1. Mg2Hg2Se3S (Pm): M06-SX (remark: doubtful: it includes the strain energy of another functional's geometry) ΔE_mix vs. Pmn21 MgHgSe2 and Pmn21 MgHgS2 14.53 meV atom⁻¹